Computed values

RPBE on rescaled rev-vdW-DF2 geometries gives Ge-substituted TiSi(210) (one Si replaced in the terminating Si/Ti plane) (b shortest, a longest axis (b < c < a)) (remark: the same calculation in rev-vdW-DF2 missed its lab check on pure metals) a reaction energy ΔE for host + Ge(s) → Ge-substituted host + Si(s) of -0.13 eV and a segregation energy E<sub>seg</sub> with respect to the same type of site at a depth of 5.0 Å (negative if this site is favoured) of -0.59 eV. r2SCAN gives the P<sub>In</sub>-P<sub>In</sub> associate in indium phosphide (charge 0, C1 symmetry, local vibrational mode: the highest of 15 found about its light atoms) (remark: further local modes may be missing) a harmonic wavenumber of 436 cm^-1 and an ω<sub>harm</sub> (64-site cell, 1 k-point) of 434 cm^-1. r2SCAN predicts that Ru (space group Fm-3m) (in tension along [110], other stresses relaxed) has an elastic modulus E in the small-strain limit of 509 GPa. r2SCAN+rVV10//rev-vdW-DF2 gives the surface reaction AlCl(a) → Al(a) + Cl(a) over Al/Rh-terminated RhAl(110) precovered by O at 8.9 per nm² (surface cell area 1.01 nm²) (remark: the same calculation in rev-vdW-DF2 missed its lab check on clean surfaces' barriers; the surface itself rearranges; the layer rearranges into a higher form than its reference, and a lower one may exist; the saddle has no imaginary mode on a rigid slab; may include a further rebuilding of the surface) an activation energy from the adsorbed reactant of 1.41 eV. r2SCAN ΔSCF on r2SCAN+rVV10 geometries gives an O atom (bonded to H and C; donating an H bond to O) of intact adsorbed hexafluoroacetylacetone (enol) on bare In<sub>0.5</sub>Ga<sub>0.5</sub>As (110) substrate (areal coverage of 0.69 per square nanometer) (remark: its lab check passed, but had no case like this; the alloy is an ordered stand-in) an E<sub>B</sub>(O 1s) (adsorbate-free surface E<sub>vac</sub> = 0, calibrated to one experimental line) of 537.32 eV. HSE06 gives the S<sub>Ge</sub>-C<sub>Ge</sub> associate in germanium (at the measured lattice, charge +1, spin 1/2, about C3v symmetry, nucleus: C with 3 Ge at 1.99 to 2.00 Å, part of the defect and with the most spin) an isotropic HFCC for ¹³C of 106 MHz, a dipolar ¹³C hyperfine coupling constant T (A∥ = a<sub>iso</sub> + 2T) of 58.5 MHz, a local spin population from Voronoi analysis of 0.678 electrons, a s contribution to the site's PAW-sphere spin magnetisation of 0.026 electrons and a p contribution to the site's PAW-sphere spin magnetisation of 0.338 electrons. HISS predicts that an O vacancy with 2 N in place of 2 O beside it near the interface of orthorhombic Hf0.5Zr0.5O2(100) on amorphous SiO2 (0.7 Å into the orthorhombic Hf0.5Zr0.5O2 from interface 1) (remark: one site in one model; a metastable level in HSE06; includes a wider rearrangement of the stack; the same calculation in HSE06 missed its lab check) has an E<sub>t</sub> − E<sub>V</sub> (+1/0, o-Hf<sub>0.5</sub>Zr<sub>0.5</sub>O<sub>2</sub>) of 3.01 eV. DD-PBE0 on r2SCAN geometries predicts that an excess Ru atom in non-crystalline Ge<sub>2</sub>As<sub>3</sub>Se<sub>5</sub> (lowest-energy site per supercell, averaged over supercells) (remark: not checked against measurements; a learned potential made the glass; the guest binds to a flaw of the glass in some cells) has an ε(+2/+1) − E<sub>v</sub> of 0.24 eV, an ε(+1/0) − E<sub>v</sub> of 0.52 eV and an ε(0/-1) − E<sub>v</sub> of 1.23 eV. HSE06 gives K<sub>i</sub> in zinc-blende ZnS (space group F-43m) (remark: a lower state may be missing; the host's gap may be too narrow; this method missed its lab check) an ε(+1/0) − E<sub>v</sub> of 3.04 eV and an E<sub>c</sub> − ε(+1/0) of 0.34 eV. DD-PBE0 on HSE06 geometries predicts that Ti on Hf's site next to a vacancy of Si in HfSiO4 (space group I41/amd) (charge -1, spin 1/2, about C2v symmetry, nucleus: Si with 4 O at 1.62 to 1.64 Å, 3.36 Å from the atom with the most spin, mean of 2 alike) (remark: the isotropic part lacks core polarization) has an isotropic hyperfine constant a(²⁹Si) of 0.16 MHz and an axial component b of the ²⁹Si hyperfine tensor (A∥ = a + 2b) of -0.39 MHz. r2SCAN on r2SCAN+rVV10 geometries predicts that a free-standing wurtzite (P6_3mc) GaN(0001) slab with 7 cation layers (2×2 cell, 3 pairs of OH⁻ (+ face) and H⁺ (− face), 1 Ga → Sc per 35 Å² cell, dopants in the outermost cation plane at the + face) (remark: not checked against measurements) has a solution energy (taking up rock-salt ScN and giving off wurtzite GaN) of -0.826 eV per Sc. BEEF-vdW on rev-vdW-DF2 geometries gives an ordered monolayer of the phosphonic acid C6H7O3P (R-PO(OH)2 → RPO3H* + H*, R = phenyl, H* on a surface anion) on uncoated AlN(10-10) substrate (coverage 2.59 molecules nm⁻², 2 per surface cell) (remark: not checked against measurements; protons moved, so the layer isn't quite the equation's product) an energy of reaction per attached molecule starting from the unfunctionalised substrate and the gas (negative if downhill) of -6.34 eV. BEEF-vdW on rev-vdW-DF2 geometries gives an ordered monolayer of the alcohol C10H5F17O (R-OH → RO* + H*, R = 1H,1H,2H,2H-perfluorodecyl, H* on a surface anion) on bare tetragonal SrTiO3(001), SrO-ended (2.2 molecules per nm², 2 per cell) (remark: this kind of calculation missed its lab check; such changes were mostly too negative) a work function change upon coating (vacuum level shift, no band bending) of 1.52 eV. HISS predicts that an O vacancy near the Al<sub>2</sub>O<sub>3</sub>-on-Ge(001) interface after N addition to the defect (in amorphous Al<sub>2</sub>O<sub>3</sub>, 0.4 Å from interface 1, where the upper (001) face of Ge meets Al<sub>2</sub>O<sub>3</sub>) (remark: one site in one model; includes a wider rearrangement of the stack; the carrier is trapped on other atoms nearby; its rebonding leaves an atom further out short of a bond; not checked against measurements) has a nitrogen binding energy (positive when bound, relative to the free atom) for a charge-conserving reaction at q = -1 of 6.02 eV. BEEF-vdW on rev-vdW-DF2 geometries predicts that an ordered monolayer of the thiol C8H18S (R-SH → RS* + ½ H2, R = octyl) on bare TiC(100) (3.57 molecules per nm², 1 per cell) (remark: not checked against measurements) has an energy of reaction per attached molecule starting from the unfunctionalised substrate and the gas (negative if downhill) of -0.96 eV and a work function of the bare surface of 4.65 eV. r2SCAN predicts that ordered V-for-Mo substitution (1 per 16 Mo sites) in molybdenum (space group Im-3m) (neutral Mo<sub>15</sub>V supercell, space group Pm-3m) has an average lattice parameter a referred to the host unit cell of 3.142 Å.